Computed values

At the rVV10 level, C18H8N4O2 (C2/m, No. 12) (at 6 GPa) shows a hole effective mass mh* harmonically averaged over directions of 1.529 mₑ.

At the vdW-DF-cx level, V3CrP4 (Pm, No. 6) (+1% biaxial strain in the (001) plane) shows a density of electronic states g(E) within roughly 0.2 eV on either side of the Fermi level of 0.541 states/eV per atom.

At the LDA level, silver (-0.75% biaxial strain in the (111) plane) shows a density of electronic states g(E) within roughly 0.2 eV on either side of the Fermi level of 0.254 states/eV per atom and a mean Fermi speed of 14.51 10⁵ m/s.

At the optB88-vdW level, ZnAgSc2 (Pmma, No. 51) (+1.5% biaxial strain in the (001) plane) shows a calculated band gap of 0.00 eV.

At the LAK level, CuAg (P4/mmm, No. 123) (+2% uniaxial strain along [100], other dimensions held) shows a density of electronic states g(E) within roughly 0.2 eV on either side of the Fermi level of 0.272 states/eV per atom.

At the MS-B86bl level, ordered Lu2Si1.5Ge0.5O7 (R-3m, No. 166) shows a hole effective mass mh* harmonically averaged over directions of 1.425 mₑ and a median optical excitation energy of 10.92 eV.

At the SevenNet-0 (machine-learned potential) level, Fe11Si (Cmmm) shows a bulk modulus B0 of 152 GPa.

At the TM level, Cu2BaSi (P63/mmc, No. 194) shows a density of electronic states g(E) within roughly 0.2 eV on either side of the Fermi level of 0.413 states/eV per atom.

According to rev-vdW-DF2, CdIn2S4 (R-3m) has a formation enthalpy of -0.64 eV per atom.

At the r²SCAN level, Si3GeSn2 (P3m1, No. 156) (-3% biaxial strain in the (0001) plane) shows a density of electronic states g(E) within roughly 0.4 eV on either side of the Fermi level of 0.174 states/eV per atom, a strain energy of 23.04 meV/atom and a half-trace of the in-plane stress tensor (compression negative) of -5.089 GPa.

According to GW (G₀W₀@PBEsol), C38H22 (P21/c, No. 14) (at 2 GPa) has a calculated band gap of 2.39 eV.

At the vdW-DF2 level, GaCrF6 (R-3, No. 148) shows a net spin moment of 0.38 Bohr magnetons per atom.